Simulation summary

| crystal | system | theory | remark | C_Q (e²qQ/h) of ¹⁷O [MHz] | electric field gradient asymmetry parameter |
|---|---|---|---|---|---|
| InGaZnO4 (amorphous, low density, 5.53 g/cm³) | O atom (bonded to 1 In and 3 Zn; 3.48 Å from the defect) at an O vacancy holding two H (charge +2; as one H on metal and a hydroxyl; the missing O was bonded to 1 Ga and 2 Zn; nearest metals Ga at 2.1 Å, Zn at 2.2 Å, Zn at 2.5 Å, Zn at 3.3 Å and Ga at 3.9 Å) | r2SCAN | such values missed their lab check; a learned potential made the glass | 1.66 | 0.58 |